- HfPd [P4/nmm]: DFT (PBEsol) (remark: without LO-TO splitting) top zone-centre optical mode 159 cm⁻¹